Calculated properties

Hf-alloyed SrZrO3 perovskite with 4 Hf on the Zr sublattice per 8 formula units, one stress-free SQS supercell, P-1 symmetry, a_pc ≤ b_pc ≤ c_pc by PBEsol (remark: the same calculation in PBEsol on the r2SCAN+rVV10 structure missed its lab check) => electronic dielectric constant along a 4.53, optical dielectric constant along the b axis 4.57, c-axis electronic dielectric constant 4.57
(100)-oriented TiO2/HfO2 superlattice in the rutile structure, bilayer period of 7 + 1 cation planes, zero-stress P2/m phase, directions indexed as in ideal rutile by PBEsol on r2SCAN+rVV10 geometries (remark: this method missed its lab check; the rutile cell can't hold a distortion that may lower it) => electronic dielectric constant along a 7.04, optical dielectric constant along the b axis 7.11, c-axis electronic dielectric constant 8.33